First-principles data

HfAuCuIn (F-43m) by r²SCAN → density 13.02 g/cm3, avg. NN distance rNN 2.841 Å, a-axis lattice constant 6.561 Å, average Au-site bond length (8 nearest neighbors) 2.841 Å
Y₄RhTe₃ (Cmmm) by r²SCAN → density 6.117 g/cm3, avg. NN distance rNN 2.929 Å, a-axis lattice constant 8.853 Å, b 12.28 Å, c lattice constant 4.203 Å, average Rh-site bond length (6 nearest neighbors) 2.805 Å
RbAg2TlSe2 (C2/m) by HSE06 → density 6.403 g/cm3, avg. NN distance rNN 2.914 Å, a-axis lattice constant 15.79 Å, b 9.089 Å, c lattice constant 9.595 Å, lattice parameter β (conventional cell) 90.00 degrees
Pd5Mn (Cmmm) by r²SCAN → density 10.89 g/cm3, avg. NN distance rNN 2.747 Å, a-axis lattice constant 3.892 Å, b 11.79 Å, c lattice constant 3.903 Å, average Mn-site bond length (12 nearest neighbors) 2.754 Å
Hf₃PdCoAuAl₃ (P6̄) by r²SCAN → density 10.71 g/cm3, avg. NN distance rNN 2.622 Å, a-axis lattice constant 7.140 Å, c lattice constant 3.437 Å, average Au-site bond length (6 nearest neighbors) 2.593 Å
NaAg₃HfTe₄ (P4̄3m) by PBEsol → density 6.115 g/cm3, avg. NN distance rNN 2.768 Å, a-axis lattice constant 6.551 Å, average Te-site bond length (5 nearest neighbors) 2.813 Å
Pd₄CuIn₅ (P3m1) by r²SCAN → density 9.444 g/cm3, avg. NN distance rNN 2.720 Å, a-axis lattice constant 3.226 Å, c lattice constant 20.74 Å, average Pd-site bond length (12 nearest neighbors) 2.985 Å
CS₂ (Pnma) by HSE06+D3 → density 1.416 g/cm3, avg. NN distance rNN 1.542 Å, a-axis lattice constant 8.963 Å, b 6.869 Å, c lattice constant 5.802 Å, mean radius of the first coordination shell around the sulfur site 1.542 Å [measured: CS2 (Cmce): density 1.554 g/cm³]